{"compound": "Q³ α-cristobalite SiO2(101) surface (4.9 SiOH nm⁻²)", "system": "band of the Si-O stretch of O bonded to Ge and Si (mixed with the Ge-O stretch of O bonded to Ge and Si; one mode per cell) at the reacting site after the step Ge-O-H* + HfCl4 → Ge-O-HfCl3* + HCl (earlier: GeCl4 binds at O-H and loses Cl as HCl, then H2O replaces the grafted group's Cl with OH, releasing HCl (three times)), 1.6 nm² cell", "method": "r2SCAN+rVV10", "remark": "the product may have lower forms", "average length of the stretching bonds [Å]": 1.623, "longitudinal interatomic force constant (Cartesian IFC) of the bond [eV/Å²]": 24.8, "band composition (share of the assigned motion) [%]": 64}